cubic In2O3, vanadium dopant on an indium site, charge +1, spin 1/2, on the In site with 6 O at a mean 2.19 Å, about C2 symmetry, nucleus: In with 6 O at 2.15 to 2.35 Å, 3.37 Å from the atom with the most spin, mean of 2 alike by HSE06 => CQ(¹¹⁵In) 213 MHz, EFG asymmetry (Vxx − Vyy)/Vzz 0.37, integrated spin magnetization in the atom's Voronoi volume 0.002 electrons, integrated s spin density inside the atomic PAW sphere 0.001 electrons